DFT results

| Compound | Symmetry | System | Theory | Result |
|---|---|---|---|---|
| YKCs2H6 | Fm-3m | gap: HSE06, wavelength: 589, thickness: 500 | r2SCAN with independent particles and HSE06's gap | polarization anisotropy of the absorption onset 0.00 eV; optical absorption coefficient α at 589 nm 0.00 per μm; maximum theoretical power conversion efficiency (PCE) of a solar absorber layer 500 nm thick 0.1 %; independent-particle electronic dielectric constant 2.87; Abbe coefficient 18.3 |
| Sn3HfO8 | Pmmm | gap: HSE06, wavelength: 589, thickness: 500 | r2SCAN with independent particles and HSE06's gap | polarization anisotropy of the absorption onset 0.52 eV; optical absorption coefficient α at 589 nm 0.00 per μm; maximum theoretical power conversion efficiency (PCE) of a solar absorber layer 500 nm thick 0.2 %; independent-particle electronic dielectric constant 3.83; Abbe coefficient 35.0 |
| V12NbIrTi4Sr6O48 | P-1 | gap: G0W0, wavelength: 589, thickness: 500 | r2SCAN with independent particles and G0W0's gap | polarization anisotropy of the absorption onset 1.05 eV; optical absorption coefficient α at 589 nm 0.00 per μm; maximum theoretical power conversion efficiency (PCE) of a solar absorber layer 500 nm thick 12.8 %; independent-particle electronic dielectric constant 4.41 |
| NaLiO | P4/nmm | gap: HSE06, wavelength: 589, thickness: 500 | r2SCAN with independent particles and HSE06's gap | polarization anisotropy of the absorption onset 0.27 eV; optical absorption coefficient α at 589 nm 0.00 per μm; maximum theoretical power conversion efficiency (PCE) of a solar absorber layer 500 nm thick 0.0 %; independent-particle electronic dielectric constant 2.60; Abbe coefficient 38.4 |
| RhFe3Zn2O8 | R-3m | gap: HSE06, wavelength: 589, thickness: 500 | r2SCAN+U with independent particles and HSE06's gap | polarization anisotropy of the absorption onset 0.10 eV; optical absorption coefficient α at 589 nm 0.00 per μm; maximum theoretical power conversion efficiency (PCE) of a solar absorber layer 500 nm thick 11.6 %; independent-particle electronic dielectric constant 5.04 |
| ordered LiSrSb0.75As0.25 | Pm | gap: HSE06, wavelength: 589, thickness: 500 | r2SCAN with independent particles and HSE06's gap | polarization anisotropy of the absorption onset 0.43 eV; optical absorption coefficient α at 589 nm 3.92 per μm; maximum theoretical power conversion efficiency (PCE) of a solar absorber layer 500 nm thick 19.5 %; independent-particle electronic dielectric constant 8.36 |